Computed values

We ran DFT-r2SCAN on La$_{4}$Mg$_{3}$Co$_{2}$ (P2/m) and found that its Néel point is 208 K and its magnon bandwidth is 510 meV.
When Cs$_{9}$GaO$_{4}$ (I4/mcm) is calculated with r2SCAN+rVV10, the oxygen 2p band centre (filled states only, valence band top at zero) is -2.98 eV.
When a random alloy of Mg$_{x}$V$_{1-x}$S (x = 0.875) (Fm$\bar{3}$m) is calculated with DFT-r2SCAN, the net magnetic spin moment μ$_{spin}$ is 0.00 μB per atom.
When electrons in Li4Ba3Sb4 (Immm) is calculated with HSE06 + spin-orbit coupling, the Seebeck coefficient S at T = 600 K and doping concentration 1e+18 cm⁻³ is -5 uV/K.
We ran DFT-r2SCAN on Sr$_{3}$Pt$_{2}$Ge$_{4}$ (C2/m) and found that its zz component of the Pt electric-field-gradient tensor in its principal axis system is 12.5 ×10²¹ V/m² and its EFG asymmetry (Pt) is 0.16.
We ran DFT-r2SCAN on the 193Ir Mössbauer spectrum of Zr$_{2}$IrAu (P4/mmm) and found that its ΔE$_{Q}$(Ir) is -0.64 mm/s, its zz component of the Ir electric-field-gradient tensor in its principal axis system is -4.16 ×10²¹ V/m² and its EFG asymmetry (Ir) is 0.00.
We ran DFT-r2SCAN on the 193Ir Mössbauer resonance in Sc6IrBi2 (P-62m) and found that its ΔE$_{Q}$(Ir) is 3.19 mm/s, its zz component of the Ir electric-field-gradient tensor in its principal axis system is 20.7 ×10²¹ V/m² and its EFG asymmetry (Ir) is 0.00.
We ran r2SCAN + spin-orbit coupling on Mn$_{2}$Pd$_{2}$PtAu$_{2}$ (C2/m) and found that its m$_{L}$(Mn) with the spin axis along [1 0 −0.14] is 0.016 μ_B, its m$_{L}$(Pd) with the spin axis along [1 0 −0.14] is 0.001 μ_B, its m$_{L}$(Pt) with the spin axis along [1 0 −0.14] is 0.003 μ_B, its m$_{L}$(Au) with the spin axis along [1 0 −0.14] is 0.010 μ_B and its m$_{orb}$(Mn) for M ∥ b is 0.020 μ_B.
We ran r2SCAN + spin-orbit coupling on HfMnPt$_{2}$ (P4/mmm) and found that its MCA energy is -1.7 meV per magnetic atom.
When Mn$_{2}$RhS$_{6}$ (C2/m) is calculated with r2SCAN + spin-orbit coupling, the anisotropy constant K is 0.21 MJ/m³, the MCA energy is 0.11 meV per magnetic atom, the magnetic anisotropy field H$_{K}$ is 1.4 T, the dimensionless magnetic hardness (κ) is 1.37 and the theoretical maximum energy product is 28 kJ/m³.
When holes in magnesium monosulfide (P6$_{3}$mc) is calculated with r2SCAN + spin-orbit coupling, the Seebeck coefficient S at T = 900 K and doping concentration 1e+18 cm⁻³ is 841 uV/K, the Seebeck coefficient S at T = 900 K and doping concentration 1e+19 cm⁻³ is 642 uV/K, the Seebeck coefficient S at T = 900 K and doping concentration 1e+20 cm⁻³ is 445 uV/K and the Seebeck coefficient S at T = 900 K and doping concentration 1e+21 cm⁻³ is 255 uV/K.
We ran r2SCAN with HSE06 band edges on a tungsten atom occupying a niobium lattice site in barium aluminum niobate (Fm$\bar{3}$m) (remark: further charges may be stable) and found that its (+1/0) charge transition level above the VBM is 3.80 eV, its (+1/0) charge transition level below the CBM is 0.69 eV, its (0/−1) charge transition level above the VBM is 4.14 eV, its (0/−1) charge transition level below the CBM is 0.34 eV, its (−1/−2) charge transition level above the VBM is 4.35 eV and its (−1/−2) charge transition level below the CBM is 0.14 eV.
We ran DFT-r2SCAN on Hf$_{4}$FeSi (P4/mcc) and found that its mean spins by Hirshfeld partitioning (Fe) is 1.86 μB.
We ran r2SCAN with HSE06 band edges on a niobium atom occupying a tungsten lattice site in dirubidium tungstate (C2/m) (at the allowed chemical potentials that minimize its formation energy) (remark: further charges may be stable) and found that its defect formation energy at the valence band maximum (q = 0) is 1.30 eV and its defect formation energy at the valence band maximum (q = -1) is 3.83 eV.
We ran r2SCAN+rVV10 on GeOSe (P2$_{1}$/c) (T/K = 300) and found that its median relaxation time τ of the heat carriers in the direction of maximum thermal conductivity is 4.9 ps.
When Sc$_{4}$Cu$_{2}$AuAl (R$\bar{3}$m) is calculated with DFT-r2SCAN, the zz component of the Au electric-field-gradient tensor in its principal axis system is 2.01 ×10²¹ V/m² and the EFG asymmetry (Au) is 0.00.
We ran DFT-r2SCAN on bütschliite K$_{2}$Ca(CO$_{3}$)$_{2}$ (T/K = 300) and found that its intragranular κ$_{lat}$ along the a axis (grain size 100 nm) is 2.3 W m-1 K-1, its lattice thermal conductivity along the b axis within a single 100 nm grain is 2.3 W m-1 K-1 and its lattice thermal conductivity along the c axis within a single 100 nm grain is 1.5 W m-1 K-1.
We ran r2SCAN + spin-orbit coupling on TiMnGa2 (P4/mmm) and found that its m$_{L}$(Mn) with spins along the c direction is 0.016 μ_B and its orbital contribution to the Mn magnetic moment with spins oriented along the a axis is 0.013 μ_B.
We ran r2SCAN+rVV10 with HSE06 band edges on I4/mmm Ca2ZnN2(001) on Fd-3m MgAl2O4(100) (remark: this method missed its lab check) and found that its ΔE$_{v}$ (film relative to the substrate) is 3.44 eV and its ΔE$_{c}$ (film relative to the substrate) is -2.23 eV.
We ran DFT-r2SCAN on CrIrSe$_{4}$ (P2$_{1}$/c) and found that its magnitude of e²qQ/h at the Ir site is 102 MHz and its highest pure quadrupole resonance frequency of iridium is 53.1 MHz.
When Bi$_{4}$Ir$_{6}$O$_{19}$ (I23) is calculated with DFT-r2SCAN, the zz component of the Bi electric-field-gradient tensor in its principal axis system is 4.78 ×10²¹ V/m², the EFG asymmetry (Bi) is 0.38, the magnitude of e²qQ/h at the Bi site is 48.8 MHz, the highest pure quadrupole resonance frequency of bismuth is 8.04 MHz, the zz component of the Ir electric-field-gradient tensor in its principal axis system is 23.9 ×10²¹ V/m² and the EFG asymmetry (Ir) is 0.38.
We ran r2SCAN + spin-orbit coupling on C15H11Br2MnN3 (C2/c) and found that its Mn orbital magnetic moment (spin quantization axis along [3 0 $\bar{2}$]) is 0.012 μ_B, its Br orbital magnetic moment (spin quantization axis along [3 0 $\bar{2}$]) is 0.002 μ_B, its m$_{orb}$(Mn) for M ∥ b is 0.007 μ_B and its m$_{orb}$(Br) for M ∥ b is 0.002 μ_B.
We ran r2SCAN with HSE06 band edges on the nitrogen self-interstitial in zinc carbodiimide (I$\bar{4}$2d) (assuming phase equilibrium with the bulk decomposition products) and found that its defect formation energy at the valence band maximum (q = +1) is 1.04 eV.
When CoNi6Pd (P4/mmm) is calculated with r2SCAN + spin-orbit coupling, the m$_{L}$(Pd) with spins along the c direction is 0.026 μ_B and the orbital contribution to the Pd magnetic moment with spins oriented along the a axis is 0.023 μ_B.
We ran DFT-r2SCAN on the 197Au Mössbauer spectrum of La$_{6}$AuZn (I4/mmm) and found that its ΔE$_{Q}$(Au) is -0.91 mm/s, its zz component of the Au electric-field-gradient tensor in its principal axis system is -8.60 ×10²¹ V/m² and its EFG asymmetry (Au) is 0.00.
We ran DFT-r2SCAN on La$_{4}$SnSi$_{3}$ (Cm) and found that its magnetic moment per atom is 0.0 μB per atom.
We ran r2SCAN with HSE06 band edges on Nb vacancy in CuNbO3 (C2/m) (site 4h at 0 0.2 0.5, in the growth that favours it most) and found that its defect formation energy at the valence band maximum (q = 0) is 5.91 eV and its defect formation energy at the valence band maximum (q = -5) is 8.99 eV.
When BaIrPdGa$_{2}$ (P4/nmm) is calculated with DFT-r2SCAN, the zz component of the Ir electric-field-gradient tensor in its principal axis system is -12.2 ×10²¹ V/m² and the EFG asymmetry (Ir) is 0.00.
When HoFeC2 (Amm2) is calculated with DFT-r2SCAN (remark: With all its spins parallel, the crystal lies 12 meV per spin above this order in r2SCAN, which is far less than in the model. So its spins don't follow the model, and none of these values can be relied on), the θ$_{CW}$ without 4f moments is 54 K.
We ran HSE06 + spin-orbit coupling on Ba$_{8}$Bi$_{4}$OF$_{2}$ (I4/mmm) and found that its ratio of c-axis electrical conductivity to relaxation time at 300 K without doping is 4.8e-05 ×10¹⁸ per Ω m s.
We ran DFT-r2SCAN on Sc$_{8}$Pd$_{2}$Pt (C2/m) and found that its zz component of the Pt electric-field-gradient tensor in its principal axis system is -9.71 ×10²¹ V/m² and its EFG asymmetry (Pt) is 0.38.
When a thulium atom occupying a hafnium lattice site in Hf$_{2}$(CN$_{2}$)N$_{2}$ (P$\bar{3}$m1) (assuming phase equilibrium with the bulk decomposition products) is calculated with r2SCAN with HSE06 band edges, the formation energy with the Fermi level at midgap is 0.69 eV.